We ran HSE06 on r2SCAN geometries on an In atom (bonded to 5 O; 3.63 Å from the defect) at an O vacancy holding one H (charge -1; as H on metal; the missing O was bonded to 1 In and 2 Ga; nearest metals Ga at 1.6 Å, In at 1.6 Å, Ga at 2.2 Å, In at 3.1 Å and Ga at 3.6 Å) in amorphous InGaZnO4 cooled from the melt at 3 K/ps (remark: such values missed their lab check, which had only other elements; a learned potential made the glass; metals trap two of the electrons, and in HSE06 such forms are almost never as stable as charge +1; the sign means little, as η is near 1) and found that its ¹¹⁵In NQCC (C_Q) is -267 MHz.